Calculated properties

Q: What does harmonic transition-state theory on optB88-vdW//rev-vdW-DF2 give for the reaction cyclo[C(CH3)(O)CHCHCHCHCH]* → PhMe* + O* on Mo(110) (remark: the same calculation in rev-vdW-DF2 missed its lab check on barriers)?
A: The log10 of the forward rate constant in s⁻¹ (200 °C) is 12.3, the log10 of the forward rate constant in s⁻¹ (300 °C) is 12.4, the log10 of the forward rate constant in s⁻¹ (400 °C) is 12.6 and the log10 of the backward rate constant in s⁻¹ (300 °C, per site at unit coverages) is -4.3.

Task: estimate the harmonic transition-state theory on rev-vdW-DF2 result for CH2CO* dissociation to CHCO* + H* at the (111) surface of rhodium (remark: this method missed its lab check on barriers).
Answer: log10 of the forward rate constant in s⁻¹ (200 °C) 9.6, log10 of the forward rate constant in s⁻¹ (300 °C) 10.3, log10 of the forward rate constant in s⁻¹ (400 °C) 10.8, log10 of the backward rate constant in s⁻¹ (300 °C, per site at unit coverages) 7.1 and log10 of the reaction probability per collision from the gas (300 °C) 0.0

Q: What does harmonic transition-state theory on optB88-vdW//rev-vdW-DF2 give for Mo(NH2)Br3(ad) → Mo(NH2)Br2(ad) + Br(ad) on β-Mo2N(001) (Mo/N-terminated) (remark: the same calculation in rev-vdW-DF2 missed its lab check on barriers)?
A: The log10 of the forward rate constant in s⁻¹ (200 °C) is 9.1, the log10 of the forward rate constant in s⁻¹ (300 °C) is 9.8, the log10 of the forward rate constant in s⁻¹ (400 °C) is 10.3 and the log10 of the backward rate constant in s⁻¹ (300 °C, per site at unit coverages) is 8.9.

Task: estimate the harmonic transition-state theory on optB88-vdW//rev-vdW-DF2 result for the reaction step from IrF5* and AlH3F* to IrHF5* and AlH2F* on the Ir(111) facet (remark: the same calculation in rev-vdW-DF2 missed its lab check on barriers; a bond is so stretched that an adsorbate may be little more than its pieces; the barrier may be far too high, as the path may not begin at the reactant's lowest pose; no saddle, and the path may rise further).
Answer: log10 of the forward rate constant in s⁻¹ (200 °C, per site at unit coverages) -10.9, log10 of the forward rate constant in s⁻¹ (300 °C, per site at unit coverages) -6.8, log10 of the forward rate constant in s⁻¹ (400 °C, per site at unit coverages) -4.0 and log10 of the backward rate constant in s⁻¹ (300 °C, per site at unit coverages) -1.3

Q: What does harmonic transition-state theory on rev-vdW-DF2 give for the reaction Ni(cyclo[CCHCHCHCH])(Cp)* → Ni(Cp)* + cyclo[CCHCHCHCH]* on Si-terminated NiSi2(111) (remark: this method missed its lab check on barriers)?
A: The log10 of the forward rate constant in s⁻¹ (200 °C) is 9.7, the log10 of the forward rate constant in s⁻¹ (300 °C) is 10.1, the log10 of the forward rate constant in s⁻¹ (400 °C) is 10.4 and the log10 of the backward rate constant in s⁻¹ (300 °C, per site at unit coverages) is 4.2.

Task: estimate the harmonic transition-state theory on rev-vdW-DF2 result for CHCC* → CH* + C2* on Al/Ni-terminated NiAl(110) (remark: this method missed its lab check on barriers).
Answer: log10 of the forward rate constant in s⁻¹ (200 °C) -0.9, log10 of the forward rate constant in s⁻¹ (300 °C) 1.5, log10 of the forward rate constant in s⁻¹ (400 °C) 3.2 and log10 of the backward rate constant in s⁻¹ (300 °C, per site at unit coverages) 1.9

Q: What does harmonic transition-state theory on r²SCAN+rVV10//rev-vdW-DF2 give for the reaction SiI3CH2CHCH2* → SiI2CH2CHCH2* + I* on Ni/Si-terminated NiSi(111) (remark: the same calculation in rev-vdW-DF2 missed its lab check on barriers)?
A: The log10 of the forward rate constant in s⁻¹ (200 °C) is 9.0, the log10 of the forward rate constant in s⁻¹ (300 °C) is 9.6, the log10 of the forward rate constant in s⁻¹ (400 °C) is 10.1, the log10 of the backward rate constant in s⁻¹ (300 °C, per site at unit coverages) is -7.9 and the log10 of the reaction probability per collision from the gas (300 °C) is 0.0.

Task: estimate the harmonic transition-state theory on rev-vdW-DF2 result for the reaction BHOC(CH3)(CHC(CH3)(O))* → acac* + BH* on Ru(10-15) (acac: acetylacetonate) (remark: this method missed its lab check on barriers).
Answer: log10 of the forward rate constant in s⁻¹ (200 °C) 7.2, log10 of the forward rate constant in s⁻¹ (300 °C) 8.3, log10 of the forward rate constant in s⁻¹ (400 °C) 9.1 and log10 of the backward rate constant in s⁻¹ (300 °C, per site at unit coverages) 6.4